Computed values

Task: estimate the LAK on r2SCAN geometries result for an H atom (neighbours Zn at 1.65 Å (which has 3 O), In at 2.16 Å (5 O), In at 2.43 Å (5 O); nearest O at 2.62 and 2.67 Å) at an O vacancy holding two H (charge +2; as one H on metal and a hydroxyl; the missing O was bonded to 3 In and 1 Zn; nearest metals Zn at 1.7 Å, In at 2.2 Å, In at 2.3 Å, In at 2.5 Å and Zn at 3.0 Å) in amorphous InGaZnO4 (remark: such values missed their lab check, which had only other elements; a learned potential made the glass).
Answer: ²H quadrupole coupling constant C_Q 0.050 MHz and quadrupole asymmetry parameter η 0.26